According to PBEsol+DMFT at 600 K, paramagnetic, Rb$_2$HgNiF$_6$ in Fm-3m, #225 (double counting: following, kelvin: 600) has a DMFT gap in the paramagnetic phase of 4.1 eV, a largest PM-state long-lived site magnetic moment along one axis calculated with DMFT of 1.9 μB and a maximum DMFT instantaneous local moment √⟨m_z²⟩ of 1.94 μB.
At the PBEsol+DMFT at 600 K with a fixed double counting, paramagnetic level, TiTaCo$_4$Al$_2$ in R-3m, #166 (double counting: fixed, kelvin: 600) shows a DMFT gap in the paramagnetic phase of 0.0 eV, a m*/m$_{band}$ (DMFT) of 1.8, a DMFT electronic specific heat coefficient per formula unit of 44.6 mJ/(mol K²), a largest PM-state long-lived site magnetic moment along one axis calculated with DMFT of 0.4 μB and a maximum DMFT instantaneous local moment √⟨m_z²⟩ of 1.58 μB.
At the PBEsol+DMFT at 600 K, paramagnetic level, YPdO$_2$ in R-3m, #166 (double counting: following, kelvin: 600) shows a DMFT gap in the paramagnetic phase of 0.0 eV, a m*/m$_{band}$ (DMFT) of 1.5, a DMFT electronic specific heat coefficient per formula unit of 2.3 mJ/(mol K²), a largest PM-state long-lived site magnetic moment along one axis calculated with DMFT of 0.1 μB and a maximum DMFT instantaneous local moment √⟨m_z²⟩ of 0.89 μB.
At the PBEsol+DMFT at 600 K with no U on the anions, paramagnetic level, Ba2CoInO5 in Imma (double counting: following, kelvin: 600) shows a DMFT gap in the paramagnetic phase of 0.6 eV, a largest PM-state long-lived site magnetic moment along one axis calculated with DMFT of 3.4 μB and a maximum DMFT instantaneous local moment √⟨m_z²⟩ of 3.46 μB.
According to PBEsol+DMFT at 600 K, paramagnetic, NiMnSe2 in Pmma (double counting: following, kelvin: 600) has a DMFT gap in the paramagnetic phase of 0.0 eV, a largest PM-state long-lived site magnetic moment along one axis calculated with DMFT of 4.5 μB and a maximum DMFT instantaneous local moment √⟨m_z²⟩ of 4.58 μB.
At the PBEsol+DMFT at 600 K, paramagnetic level, RuCrSr2O6 in Cmc21, #36 (double counting: following, kelvin: 600) shows a DMFT gap in the paramagnetic phase of 0.8 eV, a largest PM-state long-lived site magnetic moment along one axis calculated with DMFT of 2.7 μB and a maximum DMFT instantaneous local moment √⟨m_z²⟩ of 2.97 μB.
At the PBEsol+DMFT at 600 K with a fixed double counting, paramagnetic level, CrFe$_2$SnGe$_2$ in Cmmm, #65 (double counting: fixed, kelvin: 600) shows a DMFT gap in the paramagnetic phase of 0.0 eV, a long-time local moment from DMFT of 1.9 μB and an instantaneous local moment from dynamical mean-field theory of 2.66 μB.
At the PBEsol+DMFT at 600 K with a fixed double counting, paramagnetic level, CoSeS in Pmn2$_1$, #31 (double counting: fixed, kelvin: 600) shows a DMFT gap in the paramagnetic phase of 0.0 eV, a m*/m$_{band}$ (DMFT) of 2.5, a DMFT electronic specific heat coefficient per formula unit of 18.8 mJ/(mol K²), a largest PM-state long-lived site magnetic moment along one axis calculated with DMFT of 0.7 μB and a maximum DMFT instantaneous local moment √⟨m_z²⟩ of 1.51 μB.
At the PBEsol+DMFT at 600 K, paramagnetic level, TiFe$_2$Zn in Fm-3m, #225 (kelvin: 600) shows a DMFT gap in the paramagnetic phase of 0.0 eV, a m*/m$_{band}$ (DMFT) of 1.9, a DMFT electronic specific heat coefficient per formula unit of 44.9 mJ/(mol K²), a largest PM-state long-lived site magnetic moment along one axis calculated with DMFT of 0.9 μB and a maximum DMFT instantaneous local moment √⟨m_z²⟩ of 1.90 μB.
According to PBEsol+DMFT at 600 K, paramagnetic, Ba$_4$Mn$_3$N$_6$ in Pbcn, #60 (double counting: following, kelvin: 600) has a DMFT gap in the paramagnetic phase of 0.0 eV, a largest PM-state long-lived site magnetic moment along one axis calculated with DMFT of 3.8 μB and a maximum DMFT instantaneous local moment √⟨m_z²⟩ of 3.97 μB.
According to PBEsol+DMFT at 600 K, paramagnetic, CoCrO(PO$_4$) in C2/c, #15 (double counting: following, kelvin: 600) has a DMFT gap in the paramagnetic phase of 2.8 eV, a largest PM-state long-lived site magnetic moment along one axis calculated with DMFT of 2.9 μB and a maximum DMFT instantaneous local moment √⟨m_z²⟩ of 3.05 μB.
According to PBEsol+DMFT at 600 K, paramagnetic, RaVHO$_2$ in P4/mmm, #123 (double counting: following, kelvin: 600) has a DMFT gap in the paramagnetic phase of 0.0 eV, a m*/m$_{band}$ (DMFT) of 7.0, a DMFT electronic specific heat coefficient per formula unit of 30.2 mJ/(mol K²), a largest PM-state long-lived site magnetic moment along one axis calculated with DMFT of 1.9 μB and a maximum DMFT instantaneous local moment √⟨m_z²⟩ of 2.20 μB.